Calculated properties

Task: estimate the DFT (r2SCAN) result for an O atom (of a hydroxyl; neighbours Ga at 1.88 Å (which has 4 O), Ga at 2.12 Å (5 O), In at 2.39 Å (6 O); H at 0.999 Å; 1.0 Å from the defect) at interstitial H (charge +1; as a hydroxyl; nearest metals Ga at 2.3 Å, Ga at 2.3 Å, Ga at 2.5 Å, Ga at 2.9 Å and In at 3.2 Å) in amorphous In-Ga-O with In:Ga = 1:1 (remark: not checked against measurements; a learned potential made the glass; without the cell's charged background, about 0.2 eV higher per unit of positive charge; with the core hole its sign may differ).
Answer: O 1s binding energy shift in the initial-state approximation, relative to the O mean in the pristine film 0.73 eV and initial-state chemical shift of the O 1s XPS binding energy from the same atom's defect-free value 1.00 eV

Q: What does DFT (r2SCAN) give for an O atom (bonded to 2 In and 2 Ga; 3.81 Å from the defect) at interstitial H (charge -1; as a hydroxyl; nearest metals In at 2.6 Å, Zn at 2.6 Å, Ga at 2.7 Å, Ga at 2.8 Å and In at 3.0 Å) in amorphous InGaZnO4 (remark: not checked against measurements; a learned potential made the glass; metals trap two of the electrons, and in HSE06 such forms are almost never as stable as charge +1; includes a lasting rearrangement of the glass; without the cell's charged background, about 0.2 eV higher per unit of positive charge; with the core hole its sign may differ)?
A: The O 1s binding energy shift in the initial-state approximation, relative to the O mean in the pristine film is 0.06 eV and the initial-state chemical shift of the O 1s XPS binding energy from the same atom's defect-free value is -0.16 eV.

Q: What does DFT (r2SCAN) give for an O atom (bonded to 2 In, 1 Ga and 1 Zn; 3.17 Å from the defect) at an O vacancy holding one H (charge -1; as H on metal; the missing O was bonded to 1 In, 1 Ga and 2 Zn; nearest metals In at 1.8 Å, Zn at 2.0 Å, Zn at 2.3 Å, Ga at 2.7 Å and Ga at 3.5 Å) in amorphous In-Ga-Zn oxide (In:Ga:Zn = 2:1:1) (remark: not checked against measurements; a learned potential made the glass; it may ionize in a larger cell; metals trap two of the electrons, and in HSE06 such forms are almost never as stable as charge +1; without the cell's charged background, about 0.2 eV higher per unit of positive charge; with the core hole its sign may differ)?
A: The O 1s binding energy shift in the initial-state approximation, relative to the O mean in the pristine film is 0.43 eV and the initial-state chemical shift of the O 1s XPS binding energy from the same atom's defect-free value is 0.06 eV.

Task: estimate the DFT (r2SCAN) result for an O atom (bonded to 3 In; 2.64 Å from the defect) at interstitial H (charge -1; as H on metal; nearest metals In at 1.8 Å, In at 2.1 Å, Zn at 2.3 Å, In at 3.2 Å and In at 3.3 Å) in amorphous multicomponent oxide with In, Ga and Zn cations in a mole ratio of 5:1:3 (remark: not checked against measurements; a learned potential made the glass; usually not the lowest form at this charge; includes a lasting rearrangement of the glass; without the cell's charged background, about 0.2 eV higher per unit of positive charge; with the core hole its sign may differ).
Answer: O 1s binding energy shift in the initial-state approximation, relative to the O mean in the pristine film -0.41 eV and initial-state chemical shift of the O 1s XPS binding energy from the same atom's defect-free value -0.02 eV

Task: estimate the DFT (r2SCAN) result for an O atom (bonded to 3 In and 1 Zn; 3.93 Å from the defect) at interstitial H (charge -1; as a hydroxyl; nearest metals In at 2.6 Å, In at 2.7 Å, In at 3.0 Å, Zn at 3.0 Å and In at 3.2 Å) in amorphous In-Ga-Zn oxide (In:Ga:Zn = 4:2:3) (remark: not checked against measurements; a learned potential made the glass; metals trap two of the electrons, and in HSE06 such forms are almost never as stable as charge +1; without the cell's charged background, about 0.2 eV higher per unit of positive charge; with the core hole its sign may differ).
Answer: O 1s binding energy shift in the initial-state approximation, relative to the O mean in the pristine film -0.06 eV and initial-state chemical shift of the O 1s XPS binding energy from the same atom's defect-free value -0.17 eV

Q: What does DFT (r2SCAN) give for an O atom (bonded to 1 In, 1 Ga and 1 Zn; 2.69 Å from the defect) at interstitial H (charge +1; as a hydroxyl; nearest metals Ga at 2.4 Å, Zn at 2.5 Å, Zn at 2.6 Å, Zn at 2.8 Å and Ga at 2.9 Å) in amorphous multicomponent oxide with In, Ga and Zn cations in a mole ratio of 1:1:2 (remark: not checked against measurements; a learned potential made the glass; without the cell's charged background, about 0.2 eV higher per unit of positive charge; with the core hole its sign may differ)?
A: The O 1s binding energy shift in the initial-state approximation, relative to the O mean in the pristine film is -0.16 eV and the initial-state chemical shift of the O 1s XPS binding energy from the same atom's defect-free value is 0.10 eV.

Task: estimate the DFT (r2SCAN) result for an O atom (bonded to 4 In; 2.34 Å from the defect) at an O vacancy (charge +2; the missing O was bonded to 3 In and 1 Ga; nearest metals Ga at 1.6 Å, In at 2.1 Å, In at 2.5 Å, In at 2.8 Å and In at 3.3 Å) in amorphous multicomponent oxide with In, Ga and Zn cations in a mole ratio of 4:1:1 (remark: not checked against measurements; a learned potential made the glass; without the cell's charged background, about 0.2 eV higher per unit of positive charge; with the core hole its sign may differ).
Answer: O 1s binding energy shift in the initial-state approximation, relative to the O mean in the pristine film 0.13 eV and initial-state chemical shift of the O 1s XPS binding energy from the same atom's defect-free value -0.04 eV